[HISS] hexagonal AlCoTi in P63/mmc, hexagonal, gallium-for-aluminum substitution (site 1 of 2), site fraction 1/12 (remark: doubtful: the average over energy may be far from the value at the Fermi level itself, and can even change the other way): mean density of states in a window of roughly ±0.4 eV centred on EF = 0.175 states/eV per atom
[DFT-HSE06] Mg2SeTe in P4/mmm, Sb substituting for Se, 25% Sb: calculated energy gap between occupied and unoccupied states = 0.000 eV
[DFT-HSE06] cubic Ti2C in Fd-3m, cubic, phosphorus-for-carbon substitution, 12.5% P-doped: mean density of states in a window of roughly ±0.4 eV centred on EF = 0.356 states/eV per atom
[EAM (force field)] orthorhombic Ag4Pd3(100) surface in Immm, orthorhombic, slab thickness = 5.6 Å: E_surf = 1.35 J m⁻²
[HSE03] monoclinic AuKCl4(001) surface in P21/c, monoclinic, slab thickness = 12.0 Å (remark: doubtful: it includes the strain energy of another functional's geometry): E_surf = 0.09 J m⁻²
[DFT-PBEsol] Ca4PBr5 in C2/m: lowest q = 0 optical phonon frequency ν_opt (minus sign if imaginary) = 41.97 1/cm
[DFT-r2SCAN] rhombohedral Au3RhCa4(10-10) surface in R-3m, rhombohedral, slab thickness = 7.2 Å (remark: doubtful): mean density of states in a window of roughly ±0.2 eV centred on EF = 0.317 states/eV per atom
[r2SCAN+rVV10] orthorhombic PbO2 in Pnma, orthorhombic: mean density of states in a window of roughly ±0.4 eV centred on EF = 0.531 states/eV per atom
[DFT-PBEsol] tetragonal Co2SrPAs(100) surface in I4mm, tetragonal, slab thickness = 5.7 Å: mean density of states in a window of roughly ±0.2 eV centred on EF = 0.793 states/eV per atom, spin polarisation near the Fermi level = -14.69 %, maximum spin magnetic moment on a single atom = 0.375 μ_B
[DFT-PBEsol] WNb, film, in (111) orientation,, roughly 7 Å in thickness, outermost Nb sites occupied by Ta: mean density of states in a window of roughly ±0.2 eV centred on EF = 1.255 states/eV per atom
[r2SCAN+D3(BJ)-ATM+SOC] tetragonal ordered Ba0.0625Sr0.9375 in P4/mmm, tetragonal, neutral interstitial barium, 32-atom cell, Sr-rich growth conditions (remark: doubtful: it includes the strain energy of another functional's geometry): ΔEf = 1.54 eV
[DFT-PBEsol] hexagonal FeZr5Sb3 in P63/mcm, hexagonal, tin-for-antimony substitution, site fraction 1/12: substitution energy E_sub = 0.27 eV
[DFT-HSE06] hexagonal GaPtSr(11-20) surface in P-6m2, hexagonal, slab thickness = 8.6 Å: calculated Eg = 0.00 eV
[DFT-r2SCAN] tetragonal ZnY6GeN8 in P-42m, tetragonal, aluminum-for-germanium substitution, site fraction 1/4: unit-cell parameter a = 5.103 Å, c-axis length = 10.10 Å, mean dopant–neighbour distance over the 4 closest atoms = 1.974 Å, relative variation of the volume per atom = -0.176 %
[DFT-PBEsol] rock-salt YN, indium-for-yttrium substitution, site fraction 1/16: calculated largest energy gap near the Fermi level = 0.342 eV, calculated energy gap between occupied and unoccupied states = 0.342 eV; vs observed: undoped YN (Fm-3m): band gap 1.5 eV
[DFT-r2SCAN] Pb3Se2Te in P-3m1, (11-20) surface, 6.6 Å film: ionization potential = 4.45 eV
[DFT-r2SCAN] trigonal BiMnCsCl6(11-20) surface in P312, trigonal, slab thickness = 3.4 Å: maximum spin magnetic moment on a single atom = 4.376 μ_B
[DFT-r2SCAN] monoclinic Bi2BaAs in C2/m, monoclinic: mean atomic volume = 35.3 Å³ per atom
[HSE06+D3(BJ)] TiSnS4 in P3m1, neutral Ti vacancy (site 2 of 2), 36-atom cell: calculated largest energy gap near the Fermi level = 1.286 eV, calculated energy gap between occupied and unoccupied states = 1.286 eV
[DFT (LDA)] tetragonal AgPd4Ca5(110) surface in P4/mmm, tetragonal, slab thickness = 9.9 Å (remark: doubtful: it includes the strain energy of another functional's geometry): E_surf = 0.88 J m⁻²
[DFT-PBEsol] delafossite CuGaO2 in R-3m, Cr substituting for Cu, 25% Cr: net spin magnetic moment per cell = 4.971 μ_B, maximum spin magnetic moment on a single atom = 3.254 μ_B
[HISS] MgPt6Sn in P4/mmm: mean density of states in a window of roughly ±0.4 eV centred on EF = 0.470 states/eV per atom
[GW (G0W0 from PBEsol)] orthorhombic CdMg2S2Se in Cmc21, orthorhombic: calculated lowest direct band-gap energy E_dir = 3.538 eV
[MGGAC] trigonal Pt8LaCa3 in P3m1, trigonal, neutral vacant platinum site (site 1 of 4), 36-atom simulation cell: mean density of states in a window of roughly ±0.4 eV centred on EF = 0.493 states/eV per atom
[DFT-r2SCAN] MgCd4S2Se3 in Cm, neutral S vacancy (next to 4 Cd), 30-atom cell, from the pure elements: ΔEf = 3.10 eV
[PET-OMat-S (machine-learned potential)] monoclinic K4HClBr2 in P2/m, monoclinic: mean atomic volume = 33.3 Å³ per atom
[DFT-PBEsol] CuIn5Se8 in C2, neutral In vacancy (site 2 of 4), 28-atom cell: average outward relaxation of the first-neighbor shell around the defect = -0.250 Å, greatest distance moved by any host atom = 0.534 Å
[DFT-r2SCAN] monoclinic Ba2CPNBr2 in Cm, monoclinic: calculated Eg = 3.13 eV
[DFT-HSE06] tetragonal AlNb4B in P4/mcc, tetragonal, neutral nitrogen interstitial, relative to the pure elements, supercell of 24 atoms (remark: doubtful: it includes the strain energy of another functional's geometry): ΔEf = -0.85 eV
[DFT-r2SCAN] BaAg2Al2 in P4/nmm, (100) surface, 6.9 Å film: work function = 3.16 eV
[DFT-PBEsol] hexagonal Co3Ir(11-20) surface in P-6m2, hexagonal, slab thickness = 5.2 Å: total magnetic moment per atom = 1.36 μB per atom
[DFT-PBEsol] orthorhombic ZrHfO in Cmmm, orthorhombic: mean atomic volume = 15.4 Å³ per atom